compound & case & method & remark & result \\
\hline
near-interface N-Ga3 dangling bond for Al$_{2}$SiO$_{5}$ on GaN(0001) & 1.0 Å into the GaN from interface 2, the N face, (000-1), of GaN against Al2SiO5, total charge 0, reaction: N• + H2 → N-H + H & r²SCAN & one path at one site in one model; only H's modes are counted; not checked against measurements & zero-point vibrational energy (ZPVE) correction to the forward barrier height, with H -0.054 eV; zero-point correction to the forward migration or reaction barrier for ²H -0.038 eV; zero-point energy correction to the reverse barrier for hydrogen -0.047 eV; zero-point correction to the reverse barrier with deuterium -0.033 eV; zero-point energy correction to the reaction energy, with hydrogen -0.007 eV; ZPE correction to ΔE$_{rxn}$ with D in place of H -0.005 eV \\
SiMe3Cl adsorbed on α-cristobalite SiO2(101) with 2.4 OSiMe3 and 2.4 OH per nm² & coverage 0.61 × 10¹⁴ cm⁻², molecular state & RPA+rSE@PBEsol//r2SCAN+rVV10 & not checked against measurements; one of several forms of this termination & adsorption energy, negative when adsorption is favourable -0.40 eV \\
atomistic model 2 of SiO$_{2}$ on the (001) surface of silicon & regular Si-Si bond with added H and NH2 (charge 0; 0.4 Å into the Si from the interface; nearest its centre are Si at 0.5 Å, O at 1.4 Å and O at 1.5 Å) in a stack & PBEsol on HSE06 geometries & atoms' shifts narrowly missed their lab check; one small model of the interface & defect-induced Si 2p BE shift in the initial-state approximation (one atom, 4.0 Å from the defect center) -0.01 eV; defect-induced O 1s BE shift in the initial-state approximation (one atom, 4.1 Å from the defect center) 0.05 eV; defect-induced Si 2p BE shift in the initial-state approximation (one atom, 4.2 Å from the defect center) -0.01 eV; defect-induced initial-state Si 2p binding-energy shift for one atom 4.4 Å from the defect center (lower-valued of 2 site types at that distance) -0.11 eV; initial-state Si 2p core-electron binding energy shift (ΔCEBE) induced by the defect on one atom lying 4.4 Å from its centre, the higher in value of 2 classes at that radius 0.18 eV; defect-induced O 1s BE shift in the initial-state approximation (one atom, 4.4 Å from the defect center) -0.06 eV \\
reduced-density amorphous InGaZnO$_{4}$ (ρ = 4.75 g cm⁻³) & O atom (bonded to 1 Ga and 3 Zn; to 1 Ga and 2 Zn without the defect; 2.44 Å from the defect) at an O vacancy holding one H (charge +1; as H on metal; the missing O was bonded to 2 Ga and 1 Zn; nearest metals Zn at 2.0 Å, Ga at 2.5 Å, Ga at 3.3 Å, In at 3.6 Å and In at 3.7 Å) & r²SCAN & such values missed their lab check; a learned potential made the glass; includes a lasting rearrangement of the glass & oxygen-17 quadrupolar coupling C_Q 3.16 MHz; EFG tensor asymmetry 0.64 \\